Calculated properties

dissociation of AgCl(PH3)⁺ into AgCl and PH3⁺ in the gas phase by ωB97M-V//ωB97X-D3(BJ) (remark: not checked against measurements) => fragmentation energy at 0 K 1.76 eV
the gas-phase dissociation AgCl(N2)⁻ (in loosely held pieces) → Ag(N2)⁻ + Cl by ωB97M-V//ωB97X-D3(BJ) (remark: not checked against measurements) => fragmentation energy at 0 K 3.68 eV